Task: estimate the WC result for ordered KTa0.5Nb0.5O3 (No. 25) (remark: doubtful: it includes the strain energy of another functional's geometry).
Answer: formation energy -2.85 eV atom⁻¹